Calculated properties

Q: What does transition-state theory on r2SCAN+rVV10 give for the reaction Ru(PhEt)(Et-chd) → Ru(PhEt)* + Et-chd (Ru(PhEt)(Et-chd) = (1-ethyl-1,4-cyclohexadiene)(ethylbenzene)ruthenium) at a full inhibitor layer of bis(dimethylamino)dimethylsilane (bound by SiMe2(NMe2)2 + H* → SiC4H12N* + C2H7N; 0.7 per nm²) on methylated amorphous SiO2 with 2.8 Si-CH3/nm² and 1.4 OH/nm² (model of SiOCH) (1.45 nm² cell, gas at 10 Pa) (remark: not checked against measurements; a spectator ligand has slipped on or left its metal; no saddle was found; one patch of a glass that a learned potential made; the products lie above the transition state; the slab may have a lower form; with estimated vibrations)?
A: The log10 of the net rate per site in s⁻¹, ignoring competing reactions (150 °C) is -38.7, the log10 of the net rate per site in s⁻¹, ignoring competing reactions (250 °C) is -31.3 and the log10 of the net rate per site in s⁻¹, ignoring competing reactions (350 °C) is -26.3.